First-principles data

PBEsol+DMFT gives D022 VPt3 (space group I4/mmm) (-0.75% uniaxial strain along [110]) a maximum long-time d-shell magnetic moment in the paramagnetic phase of 0.649 μ_B, a largest instantaneous d-shell magnetic moment of 1.976 μ_B and a quasi-particle mass in units of the bare band mass of 1.406.
PBEsol+DMFT gives Ti$_2$WHfC$_4$ (space group No. 47) a maximum long-time d-shell magnetic moment in the paramagnetic phase of 0.023 μ_B, a largest instantaneous d-shell magnetic moment of 1.499 μ_B and a quasi-particle mass in units of the bare band mass of 1.036.
PBEsol+DMFT gives RhNaTe$_2$ (space group No. 166) a maximum long-time d-shell magnetic moment in the paramagnetic phase of 0.000 μ_B and a largest instantaneous d-shell magnetic moment of 1.131 μ_B.
PBEsol+DMFT gives Pt$_2$Ti (space group No. 71) a maximum long-time d-shell magnetic moment in the paramagnetic phase of 0.106 μ_B, a largest instantaneous d-shell magnetic moment of 1.566 μ_B and a quasi-particle mass in units of the bare band mass of 1.101.